Simulation summary

Task: estimate the r²SCAN result for the (1 1 0) face of A15 Nb3Te (half a plane of Te termination above Nb).
Answer: isotropic part of the surface stress tensor (positive for tension) 2.5 N/m

Q: What does r²SCAN give for the (0 1 1) face of RuP (space group Pnma) (P termination above Ru)?
A: The isotropic part of the surface stress tensor (positive for tension) is 0.0 N/m.

Q: What does r²SCAN give for the (1 0 4) face of CoCu3Al4 (space group P4/mmm) (CoCu3Al4 termination above CoCu3Al4)?
A: The isotropic part of the surface stress tensor (positive for tension) is 3.6 N/m.

Q: What does r²SCAN give for the (0 0 1) face of MgP2 (space group P43212) (Mg termination above P)?
A: The isotropic part of the surface stress tensor (positive for tension) is 0.2 N/m.

Q: What does r²SCAN give for the (001) surface of ScCo6Al5 (space group Cmmm) (ending in half a plane of ScAl2 over 3 Co)?
A: The isotropic part of the surface stress tensor (positive for tension) is 3.0 N/m.

Q: What does r²SCAN give for the (0 1 0) face of YAlGe (space group Cmcm) (half a plane of Al termination above Ge)?
A: The isotropic part of the surface stress tensor (positive for tension) is 0.3 N/m.

Q: What does r²SCAN give for the (1 1 2) face of LaPd2Ga2 (space group P4/nmm) (PdGa termination above La2Pd2Ga2)?
A: The isotropic part of the surface stress tensor (positive for tension) is 0.7 N/m.

Task: estimate the r²SCAN result for the (10-10) face of ErCuIn (space group P-62m) (half a plane of ErCuIn termination above In).
Answer: isotropic part of the surface stress tensor (positive for tension) 0.8 N/m

Task: estimate the r2SCAN+rVV10 result for the (0 0 1) face of In3AlSb4 (space group I-42m) (half a plane of In termination above 2 Sb).
Answer: isotropic part of the surface stress tensor (positive for tension) 0.5 N/m

Q: What does r²SCAN give for the (1 1 1) face of cubic Laves phase YNi2 (half a plane of Ni termination above Y)?
A: The isotropic part of the surface stress tensor (positive for tension) is 3.2 N/m.

Task: estimate the r²SCAN result for the (110) surface of Mo4CrSi3 (space group I4/mcm) (ending in half a plane of Si over 2 Mo).
Answer: isotropic part of the surface stress tensor (positive for tension) 3.7 N/m

Task: estimate the r²SCAN result for the (1 0 3) face of Mg4Ag3 (space group I4/mmm) (Ag termination above Mg, Mg, Ag and Mg).
Answer: isotropic part of the surface stress tensor (positive for tension) 1.2 N/m

Q: What does r²SCAN give for the (311) surface of ZrIr2 (space group Fd-3m) (ending in half a plane of Ir over Zr)?
A: The isotropic part of the surface stress tensor (positive for tension) is 2.8 N/m.

Task: estimate the r²SCAN result for the (10-10) face of La2Pd4InGa (space group P-3m1) (half a plane of InGa termination above LaPd2).
Answer: isotropic part of the surface stress tensor (positive for tension) 1.3 N/m

Q: What does r2SCAN+rVV10 give for the (0 0 1) face of InAlSb2 (space group I-42d) (half a plane of Sb termination above InAl)?
A: The isotropic part of the surface stress tensor (positive for tension) is 0.7 N/m.

Task: estimate the r²SCAN result for the (100) surface of tetragonal SrTiO3 (space group I4/mcm) (ending in O over SrTiO).
Answer: isotropic part of the surface stress tensor (positive for tension) -0.2 N/m

Task: estimate the r2SCAN+rVV10 result for the (4 0 -1) face of SnTe2S6 (space group C2/m) (S termination above Te).
Answer: isotropic part of the surface stress tensor (positive for tension) 0.2 N/m

Q: What does r²SCAN give for the (001) surface of MgPd5As (space group P4/mmm) (ending in half a plane of As over 2 Pd)?
A: The isotropic part of the surface stress tensor (positive for tension) is 0.6 N/m.

Q: What does r²SCAN give for the (1 0 -2) face of SrP7 (space group P21/c) (Sr termination above P)?
A: The isotropic part of the surface stress tensor (positive for tension) is 0.2 N/m.

Q: What does r²SCAN give for the (1 0 -2) face of La3BiO3 (space group C2/m) (2 O termination above O)?
A: The isotropic part of the surface stress tensor (positive for tension) is 1.1 N/m.

Q: What does r²SCAN give for the (01-12) face of 1:2 ordered perovskite Ba3CaNb2O9 (half a plane of O termination above BaNb)?
A: The isotropic part of the surface stress tensor (positive for tension) is 0.1 N/m.

Task: estimate the r²SCAN result for the (1 0 0) face of YScIr2 (space group P4/mmm) (half a plane of YSc termination above 2 Ir).
Answer: isotropic part of the surface stress tensor (positive for tension) 3.8 N/m

Task: estimate the r²SCAN result for the (1 0 0) face of PtVO4 (space group I41md) (O termination above PtVO2).
Answer: isotropic part of the surface stress tensor (positive for tension) 2.4 N/m

Task: estimate the r²SCAN result for the (1 1 1) face of FeCoB (space group Fmmm) (Co termination above B).
Answer: isotropic part of the surface stress tensor (positive for tension) 2.5 N/m